First-principles data

Compound & Space group & Theory & Remark & Result \\
\hline
Cs$_{6}$OTeS & P3m1, No. 156 & r²SCAN+D4 & doubtful & hole mass (harmonic mean over directions) 1.692 m_e \\
BaSr$_{3}$Mg$_{2}$Sb$_{2}$As$_{2}$ & Cm, No. 8 & MS1 & - & volume 33 Å³/atom \\